{"formula": "β-Si3N4", "sg": "P63/m", "case": "H on N's site, 2c (on the threefold axis) N site, charge -2, H relaxed off the site, like an interstitial beside a vacancy", "xc": "PBEsol", "distance r(H–Si) to the nearest Si (counting atoms neighbouring H or its initial position) [Å]": 1.60, "d(H–Si) for the 2nd closest Si neighboring H or its starting site [Å]": 1.69, "distance r(H–N) to the nearest N (counting atoms neighbouring H or its initial position) [Å]": 2.17, "d(H–N) for the 2nd closest N neighboring H or its starting site [Å]": 2.18, "distance r(H–N) to the 3rd nearest of the N atoms adjacent to H or to its site before relaxation [Å]": 2.33, "distance r(H–Si) to the 3rd nearest of the Si atoms adjacent to H or to its site before relaxation [Å]": 2.49}